First-principles data

GaHfPd [No. 190] / r²SCAN / density 11.52 g/cm³ / energy of cohesion 5.18 eV atom⁻¹ / N(EF) 0.34 per eV per atom
Al2Ba3Ge3 [No. 43] / r²SCAN / density 4.41 g/cm³ / decomposition energy (negative if stable) 61 meV per atom / energy of cohesion 3.66 eV atom⁻¹ / N(EF) 0.13 per eV per atom
B3Be2 [No. 166] / GGA-PBE / density 2.34 g/cm³ / decomposition energy (negative if stable) -4 meV per atom / energy of cohesion 5.26 eV atom⁻¹ / N(EF) 0.11 per eV per atom
VBr5 [C2/m] / r2SCAN+D4 / density 4.34 g/cm³ / decomposition energy (negative if stable) 35 meV per atom
SrMgF4 [Cmc21] / r²SCAN / density 3.92 g/cm³ / decomposition energy (negative if stable) 18 meV per atom / energy of cohesion 5.19 eV atom⁻¹ [experiment: SrMgF4 (Cmcm): density 3.9 g/cm³ (X-ray density, X-ray powder diffraction)]
Ba2GePd2 [No. 43] / r²SCAN / density 7.08 g/cm³ / decomposition energy (negative if stable) 19 meV per atom / energy of cohesion 3.94 eV atom⁻¹ / N(EF) 0.07 per eV per atom
B2CIr2La [No. 139] / GGA-PBE / density 11.64 g/cm³ / decomposition energy (negative if stable) 63 meV per atom / energy of cohesion 7.10 eV atom⁻¹ / N(EF) 0.39 per eV per atom
SbSI [Pnma] / r²SCAN / density 4.88 g/cm³ / decomposition energy (negative if stable) -28 meV per atom / energy of cohesion 2.62 eV atom⁻¹ [experiment: density 5.33 g/cm³ (308 K, X-ray)]